We ran DFT-r2SCAN on Ge-site Os in rutile GeO2 (P42/mnm, #136) (ground-state structure at each charge state q) (remark: not checked against measurements) and found that its minimum eigenvalue of the elastic dipole tensor P(q = +2), electron chemical potential at the VBM (positive for a defect that expands the host) is 5.6 eV, its middle principal elastic dipole moment at charge +2, Fermi level at VBM (sign convention: positive expands the crystal) is 6.8 eV and its largest eigenvalue of the defect force-dipole tensor at charge +2, with the Fermi level at the valence band edge (positive when the defect expands the lattice) is 16.0 eV.
We ran DFT-HSE06 on vanadium (V, which isn't a vacancy) on Si's site next to interstitial H in 4H-SiC (P63mc) (4H polytype, charge +1, spin 1/2, on the quasi-cubic site of Si, about C1 symmetry, nucleus: C with 3 Si at 1.86 Å and 1 V at 1.98 Å, 1.98 Å from the atom with the most spin) and found that its A_iso(¹³C) is -12.5 MHz, its anisotropic ¹³C HFC A_aniso (A∥ = A_iso + 2A_aniso) is 3.93 MHz, its Voronoi atomic spin population ρ is 0.021 electrons, its s contribution to the site's PAW-sphere spin magnetisation is -0.002 electrons and its integrated p spin density inside the atomic PAW sphere is 0.004 electrons.